the aqueous cleavage of the Si-N bond of Si(NH2)3-NH2 (a cluster model of silicon nitride) by HF2⁻, 6 further explicit waters, etchant at 1 mol/L, associative path by LC-ωPBE-D3(BJ)/SMD//B3LYP-D4 (remark: this method missed its lab check; ωB97M-V's Si-N barriers are far below those from measured etch rates) -> free energy of activation ΔG$_{act}$ (25 °C, max. rise from reactants or any prior minimum) 28.8 kJ/mol, log10 of the Eyring rate constant per bond (s⁻¹) at 25 °C and 1 M etchant 7.8
alpha-AlF$_3$(11-20), ligand transfer F* + AlCl(CH3)2 → Cl* + AlF(CH3)2, which hands Cl to a top Al atom (originally bonded to 5 F), 1.39 nm² surface cell by HSE06-D3(BJ)//r²SCAN+rVV10 (remark: r2SCAN+rVV10 missed its lab check on barriers; a higher saddle may lie on the way; a lower path may exist; a more strongly bound state lies off this path) -> maximum energy climb along the path through desorption, from any state to a later one 2.00 eV
amorphous In-Ga oxide (In:Ga = 1:5), O atom (bonded to 1 In and 2 Ga; 3.77 Å from the defect) at an O vacancy (charge 0; the missing O was bonded to 1 In and 2 Ga; nearest metals In at 1.4 Å, Ga at 1.5 Å, Ga at 2.5 Å, In at 3.4 Å and Ga at 3.6 Å) by HSE06 on r²SCAN geometries (remark: such values missed their lab check; a learned potential made the glass) -> electric quadrupole coupling constant C_Q of the O-17 nucleus 4.70 MHz
chlorinated α-Al$_2$O$_3$(0001) bearing 5.1 nm⁻² terminal Cl and 5.1 nm⁻² bridging OH, reaction O-H* + BCl3 → O-BCl2* + HCl (first ligand exchange), 1.37 nm² supercell by RPBE//r²SCAN+rVV10 (remark: r2SCAN+rVV10 missed its lab check on barriers; other bonds change too) -> E$_a$,rev (from adsorbed products) 0.89 eV
4H-silicon carbide in P6$_3$mc, no. 186, Ga–F defect pair (Ga$_\text{Si}$–F$_\text{i}$), 4H host, -1 charge state, spin-1/2 center at the silicon h site, symmetry close to C1 by PBEsol on HSE06 geometries (remark: this charge is never the stable one) -> net unpaired spin on all carbon atoms combined 0.82 electrons, net unpaired spin on all fluorine atoms combined 0.06 electrons, net unpaired spin on all gallium atoms combined 0.04 electrons, net unpaired spin on all silicon atoms combined 0.07 electrons
YAG (YAG), Au substitutional on Y (Au$_\text{Y}$), at the chemical-potential limit giving the lowest formation energy, Δμ(Au) = 0 eV, Δμ(Y) = -8.43 eV (elemental references) by r²SCAN with HSE06 band edges + a polaron self-interaction correction (remark: not checked against measurements) -> formation energy at the VBM for charge state +1 1.80 eV
(101) face of alpha-cristobalite SiO$_2$ carrying 4.9 hydroxyls per square nanometre as single silanols, C atom (in C4H12NOSi; bonded to 3 H and C; one of 3 alike) of the adsorbed product of the step O-SiH2(NHtBu)* + OH → O-SiH(NHtBu)(OH)* + H (earlier: SiH2(NHtBu)2 binds at O-H and loses NHtBu as tBuNH2), surface concentration Γ = 0.61 nm⁻² by HSE06 ΔSCF on r²SCAN+rVV10 geometries (remark: its lab check passed, but had no case like this; the product may have lower forms) -> C 1s binding energy (referenced to the vacuum level of the adsorbate-free surface, calibrated to one measured line) 290.30 eV
InGaZnO$_4$ (amorphous, low density, 4.75 g/cm³), O atom (neighbours Ga at 1.82 Å (which has 4 O), In at 2.11 Å (5 O), In at 2.11 Å (5 O)), quenched structure 5, no defects, broadening of 1 eV, energy axis shifted so the ZnO peak matches experiment by r²SCAN with half a core hole (remark: not checked against measurements; a learned potential made the glass) -> peak absorption cross section at the oxygen K edge (1st peak out of 4) 0.90 Mb, maximum cross-section σ$_{max}$ of O K-edge absorption peak 2 of 4 0.94 Mb, O K-edge XAS peak height (absolute cross section, 3rd of 4 peaks) 0.93 Mb, photoabsorption cross-section σ at O K-edge peak 4 of 4 0.45 Mb